Calculated properties

## YRbP₄O₁₂ [P2₁/c]
r2SCAN results
distance to the next valence band: 0.00 eV

## K₄Ti₂PO₄F₉ [P2₁/c]
r2SCAN results
distance to the next valence band: 0.00 eV

## Cs3Pr2TbTe6 [C2/m]
r2SCAN+rVV10 results
distance to the next valence band: 0.00 eV

## γ-antimony trioxide
r2SCAN results
distance to the next valence band: 0.00 eV

## ScCdRbS₃ [P2₁/m]
r2SCAN+rVV10 results
distance to the next valence band: 0.00 eV

## ScNaB₂O₅ [P2₁/c]
r2SCAN results
distance to the next valence band: 0.00 eV

## N₂S₃O₂ [C2/c]
r2SCAN+rVV10 results
distance to the next valence band: 0.55 eV

## Ba8AuP5 [I-4]
r2SCAN+rVV10 results
distance to the next valence band: 0.01 eV

## IrSbAs [P2₁/c]
r2SCAN results
distance to the next valence band: 0.00 eV

## C3N3Cl3 [C2/c]
r2SCAN+rVV10 results
distance to the next valence band: 0.00 eV

## CsRb5Bi2 [P3m1]
r2SCAN+rVV10 results
distance to the next valence band: 0.05 eV

## NiLi₄GeO₆ [C2]
r2SCAN+U results
distance to the next valence band: 0.17 eV

## I₃Cl [Cmc2₁]
r2SCAN+rVV10 results
distance to the next valence band: 0.39 eV

## Sr₂TlLiBr₆ [R3]
r2SCAN+rVV10 results
distance to the next valence band: 0.70 eV

## seleninyl fluoride [P2₁]
r2SCAN+rVV10 results
distance to the next valence band: 0.01 eV

## KYCl4 [P2/c]
r2SCAN+rVV10 results
distance to the next valence band: 0.02 eV

## Au₄CdK₂S₄ [Ibam]
r2SCAN results
distance to the next valence band: 0.04 eV

## RbSbTe₂ [R-3m]
r2SCAN+rVV10 results
distance to the next valence band: 0.47 eV

## Cs₂Hg₃I₈·H₂O [Cm]
r2SCAN+rVV10 results
distance to the next valence band: 0.00 eV

## beryllium telluride [P4₂/mnm]
r2SCAN results
distance to the next valence band: 0.00 eV

## C₈H₁₇B₁₀NO [P2₁]
r2SCAN+rVV10 results
distance to the next valence band: 0.00 eV

## Sr6AsN2Cl3 [C2/m]
r2SCAN+rVV10 results
distance to the next valence band: 0.00 eV

## TiZnK₂Se₄ [I-4]
r2SCAN+rVV10 results
distance to the next valence band: 0.22 eV

## GST124 [Pbam]
r2SCAN+rVV10 results
distance to the next valence band: 0.00 eV